Calculated properties

Compound & Symmetry & System & Functional & Remark & Surface energy [J/m2] & experimental value \\
\hline
(10-11) rhombohedral B6P surface & R-3m, No. 166 & slab thickness = 9.5 Å & SCAN & doubtful: it includes the strain energy of another functional's geometry & 3.6 & - \\
(110) zinc-blende GaN surface & F-43m, No. 216 & slab thickness = 15.9 Å & PET-OMat-S (machine-learned potential) & - & 1.8 & - \\
(11-20) rhombohedral Mg2AsCl surface & R3m, No. 160 & slab thickness = 8.7 Å & PBEsol & - & 0.3 & - \\
(10-10) hexagonal SiC surface & P6_3/mmc, No. 194 & slab thickness = 7.4 Å & non-SCC DFTB (tight binding) & - & 1.5 & SiC (phase not stated): mean surface energy = 2.8 J/m² (ceramic) \\
(11-20) hexagonal Li3P surface & P6_3/mmc, No. 194 & slab thickness = 6.3 Å & PBE+D3 & doubtful: it includes the strain energy of another functional's geometry & 1.1 & - \\
Cd5S4Se & R3m & (11-20) surface, 6.2 Å film & r2SCAN & doubtful: it includes the strain energy of another functional's geometry & 0.5 & - \\
AgCu2Sn & Ama2 & (100) surface, 8.9 Å film & PET-OMat-S (machine-learned potential) & - & 0.8 & - \\
(010) orthorhombic PdPtSi2 surface & Pmc2_1, No. 26 & slab thickness = 18.2 Å & MACE-MPA-0 (machine-learned potential) & - & 1.7 & - \\
(10-10) wurtzite BP surface & P6_3mc, No. 186 & slab thickness = 5.5 Å & PBEsol & - & 1.6 & - \\
(001) rock-salt BaS surface & - & slab thickness = 16.1 Å & PBE+D3(BJ) & - & 0.5 & - \\
(11-20) AlB2-type TiB2 surface & P6/mmm, No. 191 & slab thickness = 7.5 Å & PET-OMAD-S (machine-learned potential) & - & 4.0 & - \\
(010) alpha-V2O5 surface & - & slab thickness = 5.8 Å & SevenNet-0 (machine-learned potential) & - & 0.5 & - \\
(100) orthorhombic VTiO4 surface & Cmmm, No. 65 & slab thickness = 13.0 Å & AM05 & doubtful: it includes the strain energy of another functional's geometry & 0.5 & - \\
(100) orthorhombic ordered In0.5Al0.5N surface & Pna2_1, No. 33 & slab thickness = 5.8 Å & PET-OMAD-S (machine-learned potential) & - & 1.6 & - \\
(10-11) rhombohedral PtTe surface & R-3m, No. 166 & slab thickness = 13.5 Å & PBEsol & - & 0.9 & - \\
(010) orthorhombic Cd2MgTe3 surface & Imm2, No. 44 & slab thickness = 6.9 Å & r2SCAN+rVV10 & doubtful: it includes the strain energy of another functional's geometry & 0.4 & - \\
(001) orthorhombic Sn4Pt surface & Ccce, No. 68 & slab thickness = 13.1 Å & LDA & doubtful: it includes the strain energy of another functional's geometry & 0.9 & - \\
(11-20) hexagonal MoHfN2 surface & P-6m2, No. 187 & slab thickness = 4.4 Å & PET-OMat-S (machine-learned potential) & - & 1.8 & - \\
gamma-Y2Si2O7 & P21/c & (010) surface, 10.8 Å film & r2SCAN & - & 1.2 & - \\
(100) tetragonal InNi2La2 surface & P4/mbm, No. 127 & slab thickness = 7.5 Å & LDA & doubtful: it includes the strain energy of another functional's geometry & 1.3 & - \\
(001) cubic Nb4GaSe8 surface & F-43m, No. 216 & slab thickness = 10.4 Å & PET-OMat-S (machine-learned potential) & - & 0.3 & - \\
(010) monoclinic SnGeSb2Se2Te3 surface & Cm, No. 8 & slab thickness = 8.9 Å & MACE-MPA-0 (machine-learned potential) & - & 0.1 & - \\
Ta2O5 & Pmmn & (010) surface, 13.0 Å film & LDA & doubtful: it includes the strain energy of another functional's geometry & 1.0 & - \\
(11-20) WC-type NbN surface & P-6m2, No. 187 & slab thickness = 7.3 Å & PET-OMAD-S (machine-learned potential) & - & 2.8 & - \\